Calculated properties

Task: estimate the r²SCAN result for a Ga atom (with a share of the trapped electrons; neighbours O at 1.84, 1.91 and 2.00 Å; nearest metal Ga at 2.52 Å; 1.21 Å from the defect) at an O vacancy (charge 0; the missing O was bonded to 2 Ga and 1 Zn; nearest metals Ga at 1.2 Å, Ga at 1.6 Å, Zn at 2.5 Å, Ga at 3.1 Å and Ga at 3.3 Å) in a-GaZnO (Ga:Zn = 5:1) (remark: not checked against measurements; a learned potential made the glass; with the core hole its sign may differ).
Answer: initial-state chemical shift of the Ga 1s binding energy from its mean in the defect-free film 0.05 eV and change in the atom's initial-state Ga 1s binding energy on introducing the defect 0.06 eV

Task: estimate the HSE06 result for V_N near the SiO₂/Al₀.₂₅Ga₀.₇₅N interface on the polar faces of Al₀.₂₅Ga₀.₇₅N (5.9 Å into Al₀.₂₅Ga₀.₇₅N from interface 2, N-polarity (000-1) face of Al₀.₂₅Ga₀.₇₅N touching SiO₂, 2 bonds to Al and 2 to Ga) (remark: one site in one model; not converged with the cell's size; an unsure charge correction; this method missed its lab check; includes rebonding).
Answer: mass-weighted structural difference between the equilibrium geometries in charge states +3 and +1 15.3 amu^½ Å

Task: estimate the RPBE-D3//r2SCAN+rVV10 result for N₂/r-SnO₂(110) (clean) (not dissociated, surface concentration 0.78E14 cm-2) (remark: depends on the slab's thickness).
Answer: ΔE_ads (negative means binding) -0.24 eV

Q: What does rev-vdW-DF2 give for an interstitial F atom beneath the ScSi(010) surface with Sc termination (axes c < a < b, the most weakly bound atom of an adsorbed layer of 5.2 F atoms/nm² (3 per cell), with the others left on the surface, most stable site 2.15 to 4.3 Å deep)?
A: The maximum displacement d_max of any host atom in response to all F in the supercell is 0.40 Å and the F-induced host strain energy (supercell total for all F atoms) is 1.35 eV.

Task: estimate the LAK on r2SCAN geometries result for an H atom (neighbours Ga at 1.69 Å (which has 4 O), In at 2.10 Å (5 O), In at 2.13 Å (4 O); nearest O at 2.34 and 2.45 Å) at interstitial H (charge -1; as H on metal; nearest metals Ga at 1.7 Å, In at 2.1 Å, In at 2.1 Å, In at 2.9 Å and Ga at 3.2 Å) in amorphous In-Ga-Zn oxide (In:Ga:Zn = 3:2:1) (remark: such values missed their lab check, which had only other elements; a learned potential made the glass; usually not the lowest form at this charge).
Answer: C_Q(²H) 0.038 MHz and quadrupolar asymmetry parameter η_Q 0.69

Q: What does r2SCAN on HSE06 geometries give for C on O's site next to W on Hf's site in monoclinic HfO2 (P21/c) (charge -1, spin 1/2, on the O site with 4 Hf at a mean 2.20 Å, about C1 symmetry, nucleus: Hf with 6 O at 2.04 to 2.27 Å and 1 C at 2.26 Å, 3.24 Å from the atom with the most spin) (remark: hardly checked against measurements for such a metal; the isotropic part lacks core polarization)?
A: The A_iso(¹⁷⁷Hf) is -11.9 MHz and the dipolar ¹⁷⁷Hf hyperfine coupling constant T (A∥ = a_iso + 2T) is -0.99 MHz.

Task: estimate the rev-vdW-DF2 result for the band of the rock of CH3 bonded to Si (the 2nd highest in wavenumber of 3 such; 2 modes per cell) at the reacting site before the step O-SiMe3* + ZnEt2 → O-ZnEt* + SiMe3Et (earlier: SiMe3(NMe2) binds at O-H and loses NMe2 as HNMe2) on hydroxyl-covered (0001) face of alpha-Al₂O₃ with 15.3 bridged OH groups/nm² (1.4 nm² surface cell) (remark: such values missed their lab check in r2SCAN+rVV10).
Answer: intensity-weighted band center in the harmonic approximation 742 cm^-1

Q: What does PBEsol ΔSCF on r2SCAN+rVV10 geometries give for a Cl atom (bonded to Si, and to Si of the surface) of intact adsorbed SiMe3Cl on bare Si0.5Ge0.5(100), with buckled dimers (p(2×2)) (coverage 0.82 per nm²) (remark: its lab check passed, but had no case like this; one random arrangement of the alloy; at best metastable, as a reacted form is lower)?
A: The Cl 2p3/2 BE (vs. E_vac of the adsorbate-free surface, one-point calibration to experiment) is 205.09 eV.

Task: estimate the harmonic transition-state theory on optB88-vdW//rev-vdW-DF2 result for the surface step Ir(acac)3* → Ir(CH₃C(O)CC(CH₃)O)(acac)2* + H* on a slab of Ir(211) carrying 5.5 preadsorbed O atoms per nm² (1.82 nm² cell, acac: acetylacetonate) (remark: the same calculation in rev-vdW-DF2 missed its lab check on clean surfaces' barriers; the layer rearranges into a higher form than its reference, and a lower one may exist; the search may have missed a lower arrangement of the layer; may be too fast, as any rise to the separated fragments isn't counted).
Answer: log10(k_f/s⁻¹) at 200 °C 1.5, log10(k_f/s⁻¹) at 300 °C 3.6 and log10(k_f/s⁻¹) at 400 °C 5.0

Q: What does r2SCAN+rVV10 give for an isolated Au atom adsorbed on 1L-WSe₂ at +1.5% biaxial strain (remark: this method missed its lab check on metal adatoms)?
A: The adsorption energy referenced to the isolated gas-phase atom (negative if bound) is -0.959 eV.

Q: What does LAK on r2SCAN geometries give for a Zn atom (bonded to 4 O; 3.29 Å from the defect) at an O vacancy with one H 2.7 Å away (charge -1; as H on metal; the missing O was bonded to 1 Ga and 2 Zn; the metals nearest to the vacant site are Ga at 1.4 Å, Zn at 1.8 Å, Ga at 2.9 Å, Zn at 3.4 Å and Ga at 3.7 Å) in a-InGaZnO₄ at a low density of 5.53 g/cm³ (remark: such values missed their lab check; a learned potential made the glass; metals trap two of the electrons, and in HSE06 such forms are almost never as stable as charge +1)?
A: The electric quadrupole interaction constant C_Q(⁶⁷Zn) is 29.4 MHz.

Task: estimate the TASK on r2SCAN geometries result for SiGe (F-43m) at a substitutional Mn doping level of 7.3×10²⁰ cm⁻³ (Si-site dopant fraction x = 3.12%) (neutral dopants arranged periodically in an ordered alloy, fixed undoped r2SCAN cell, without spin-orbit interaction) (remark: not checked against measurements; its carriers are neither clearly free nor bound).
Answer: conduction-band shift ΔE_c relative to the undoped crystal, aligned at the host cores 0.066 eV, spectral weight retained by the conduction band edge 94 %, Mn contribution to the conduction band minimum 3.5 % and CBM spin splitting (minority − majority) -0.048 eV

Task: estimate the r2SCAN ΔSCF on r2SCAN+rVV10 geometries result for a C atom (bonded to 3 H and C) of intact adsorbed acetic acid on F/AlN(0001) at θ = 0.75 F per surface Al (surface coverage 1.00 nm⁻²) (remark: its lab check passed, but had no case like this; the slab has an unscreened polarization field; the slab's own field lowers the top's lines by roughly 0.55 eV against the substrate's; a bond of the surface opens).
Answer: C 1s BE (vs. E_vac of the adsorbate-free surface, one-point calibration to experiment) 292.14 eV

Q: What does rev-vdW-DF2 give for an ordered monolayer of the thiol C7H8S (R-SH → RS* + H*, R = benzyl, H* on a surface anion) on clean GaN(10-10) (2-molecule cell, 2.43 molecules/nm²) (remark: this kind of calculation missed its lab check; such changes were mostly too negative)?
A: The ΔΦ (vacuum level shift, no band bending) is -0.36 eV.

Task: estimate the r²SCAN result for a Zn atom (bonded to 4 O at 1.96 to 1.99 Å) in a-InZnO (In:Zn = 1:2) (defect-free quenched configuration #4) (remark: such values missed their lab check; a learned potential made the glass).
Answer: electric quadrupole interaction constant C_Q(⁶⁷Zn) -10.2 MHz and quadrupolar asymmetry parameter η_Q 0.87

Q: What does RPBE//r2SCAN+rVV10 give for the reaction HCl(g) → HCl(surface, split or whole) on initially bare 4H-SiC(11-20), after adsorbing 7.5 HCl per nm² (1.07 nm² cell) (remark: r2SCAN+rVV10 missed its lab check on metals)?
A: The average ΔE of reaction over the coverage range from zero to the present coverage is -2.67 eV and the coverage-averaged reaction energy, 3.7 nm⁻² → this coverage is -2.46 eV.

Q: What does rev-vdW-DF2 give for the band of the antisymmetric deformation of CH3 bonded to Si (4 modes per cell) at the reacting site after the step O-H* + SiMe3(NEt2) → O-SiMe2(NEt2)* + CH4 on α-cristobalite SiO₂(101) slab bearing 4.9 single silanols (≡Si-OH) per square nanometer of surface (1.6 nm² surface cell) (remark: not checked against measurements; the product may have lower forms)?
A: The infrared intensity I_⊥ (per cell, field perpendicular to the surface plane) is 6.4 km/mol.

Q: What does DD-PBE0 on HSE06 geometries give for Na on Mg's site next to a vacancy of Mg in MgO (Fm-3m) (charge +1, spin 2, about C2v symmetry, nucleus: Na with 6 O at 2.21 to 2.25 Å, part of the defect, 2.25 Å from the atom with the most spin) (remark: the isotropic part lacks core polarization)?
A: The ²³Na Fermi contact term is -1.67 MHz and the anisotropic HFCC b for Na-23 (A_parallel = a + 2b) is -0.41 MHz.

Q: What does optB88-vdW//rev-vdW-DF2 give for the C₂H₂ + O → CHC + OH reaction with all species adsorbed on Rh(100) (remark: the same calculation in rev-vdW-DF2 missed its lab check)?
A: The E_a relative to separately adsorbed reactants is 1.31 eV.

Task: estimate the r²SCAN result for a Ga atom (bonded to 4 O; 3.80 Å from the defect) at an O vacancy holding one H (charge +1; as H on metal; the missing O was bonded to 1 In and 2 Ga; nearest metals Ga at 1.7 Å, In at 2.0 Å, Ga at 2.6 Å, Ga at 3.3 Å and In at 3.4 Å) in a-InGaO (In:Ga = 1:2) (remark: not checked against measurements; a learned potential made the glass; without the cell's charged background, about 0.2 eV higher per unit of positive charge; with the core hole its sign may differ).
Answer: initial-state chemical shift of the Ga 1s binding energy from its mean in the defect-free film -0.01 eV and change in the atom's initial-state Ga 1s binding energy on introducing the defect 0.12 eV

Task: estimate the ωB97M-V//r2SCAN+rVV10 result for the reaction Sr* + 2 F* + HCOOH(g) → Sr vacancy + SrF(HCOO)(g) + HF(g) at a top Sr atom (originally bonded to 7 F) on SrF₂(111) (1.29 nm² supercell) (remark: r2SCAN+rVV10 missed its lab check on which materials etch).
Answer: net reaction energy per atom removed 6.43 eV

Q: What does r²SCAN give for an O atom (bonded to 1 In and 2 Ga; 2.96 Å from the defect) at an O vacancy (charge +2; the missing O was bonded to 1 In, 1 Ga and 1 Zn; nearest metals Zn at 2.4 Å, Ga at 2.8 Å, In at 2.9 Å, Ga at 3.1 Å and Ga at 3.2 Å) in non-crystalline In–Ga–Zn oxide with [In]:[Ga]:[Zn] = 1:2:1 (remark: not checked against measurements; a learned potential made the glass; without the cell's charged background, about 0.2 eV higher per unit of positive charge; with the core hole its sign may differ)?
A: The initial-state chemical shift of the O 1s binding energy from its mean in the defect-free film is 0.92 eV and the change in the atom's initial-state O 1s binding energy on introducing the defect is 0.35 eV.

Task: estimate the optB88-vdW on rev-vdW-DF2 geometries result for an ordered monolayer of the thiol C4H10S (R-SH → RS* + H*, R = butyl, H* on a surface anion) on bare hexagonal La2O3(0001) (4.99 molecules per nm², 2 per cell) (remark: not checked against measurements; includes a rearrangement of the surface).
Answer: SAM formation energy per molecule vs the unfunctionalized surface and gas-phase precursor (negative if exothermic) -1.29 eV

Task: estimate the r2SCAN+rVV10 result for the etch step (*N)2(*NH)SiCl + HCl(g) → (*N)(*NH)SiCl2 + *NH (HCl breaking the Si-N back bond (to *N)) on β-phase Si₃N₄ (0001) surface functionalized with NH₂ at 6.0 groups/nm² and NH at 6.0 groups/nm² (cell area 1.50 nm²).
Answer: product Si-Cl bond length (new bond) 2.36 Å and product N-H bond length (new bond) 1.01 Å

Q: What does harmonic transition-state theory on rev-vdW-DF2 give for the reaction AlH(CH3)Cl* → AlH(CH3)* + Cl* on Al/Cu-terminated η2-CuAl(001) (axes b < c < a) (remark: this method missed its lab check on barriers)?
A: The log10(k_f/s⁻¹) at 200 °C is 8.5, the log10(k_f/s⁻¹) at 300 °C is 9.3, the log10(k_f/s⁻¹) at 400 °C is 9.8, the lg(k_rev/s⁻¹) at 300 °C, site-normalised, unit coverages is 8.8 and the log10 of the reactive sticking probability at 300 °C is 0.0.

Task: estimate the B3LYP-D4/C-PCM with 12 explicit outer waters result for [TiF(OH)(H₂O)₄]+ in water (doublet state, octahedral geometry).
Answer: average titanium–fluorine bond length 1.895 Å, mean Ti–O(hydroxo) distance 1.950 Å, mean Ti–O(aqua) distance 2.165 Å, number of solute–outer water hydrogen bonds with the solute as donor 9 and no. of H-bonds accepted from outer H₂O 4

Q: What does PBE0-D3(BJ)/SMD//B3LYP-D4 give for the Si–H bond of SiH(GeH₃)₂–H, a SiGe cluster model, cleaved by F⁻ with NH₄⁺ in water (3 extra explicit H2O, [preassociated etchant] = 1 M, associative mechanism) (remark: this method missed its lab check; the change with temperature is unreliable)?
A: The log10 k (Eyring, per bond, k in s⁻¹, 80 °C, 1 M preassociated etchant) is -2.3.

Q: What does harmonic transition-state theory on optB88-vdW//rev-vdW-DF2 give for the reaction AlH(CH3)2* → Al(CH3)2* + H* on Al-terminated θ-CuAl2(001) precovered with 2.2 dmap per nm² (1.83 nm² cell, dmap: 1-dimethylamino-2-propoxide) (remark: the same calculation in rev-vdW-DF2 missed its lab check on clean surfaces' barriers; the layer rearranges into a higher form than its reference, and a lower one may exist; the surface itself rearranges)?
A: The log10(k_f/s⁻¹) at 200 °C is 7.7, the log10(k_f/s⁻¹) at 300 °C is 8.7 and the log10(k_f/s⁻¹) at 400 °C is 9.4.

Q: What does HSE06 give for the Oᵢ-Hᵢ associate in bixbyite indium oxide (spin-polarized, total moment 0 μB at charge state +1 and 1 μB at charge state 0, not the lowest-energy structure but a metastable one at charge state +1) (remark: a lower electronic state was found; one charge is never the lowest (negative U); one vibration describes it poorly; from an extrapolated curve; such values missed their lab check)?
A: The S_HR in charge state 0, from the geometry of charge state +1 is 120.

Task: estimate the HSE06 on r2SCAN geometries result for an O atom (bonded to 3 Ga at 1.87 to 1.91 Å) in a-InGaO (In:Ga = 1:5) (defect-free quenched configuration #3) (remark: such values missed their lab check; a learned potential made the glass).
Answer: ¹⁷O quadrupole coupling C_Q (eQV_zz/h) 6.11 MHz

Q: What does transition-state theory on RPBE//r2SCAN+rVV10 give for the etch step CF4(g) → CF3 (on 1 Ru) + F (on 1 Ru), where the CF3 is held only through its F, with no bond from its C to the surface (CF4 breaking its C-F bond) on bare RuO2(110) (1.18 nm² cell) (remark: not checked against measurements; its electronic state is in doubt; r2SCAN+rVV10's magnetism here may be an artefact)?
A: The log10 of the reaction rate per free site (s⁻¹) from the gas at 1 Torr and 25 °C is -30.1, the log10 of the reaction rate per free site (s⁻¹) from the gas at 1 Torr and 250 °C is -16.1 and the log10 of the reaction rate per free site (s⁻¹) from the gas at 1 Torr and 600 °C is -8.4.

Task: estimate the r²SCAN result for HfO₂:(Al,H) in the polar Pca2₁ phase, 6.25% cation-site Al and 3.12% anion-site H (0 GPa, Hf₃₀Al₂O₆₂H₂ quasirandom supercell, single configuration, single domain, 1-axis on the long axis, 3-axis on the polarization vector as defined from cubic fluorite) (remark: not checked against measurements).
Answer: d33 -2.4 pm/V, d31 -4.2 pm/V, d32 -1.5 pm/V, d15 -4.7 pm/V, d24 6.4 pm/V and effective d33,f of a film clamped by its substrate, along c -4.04 pm/V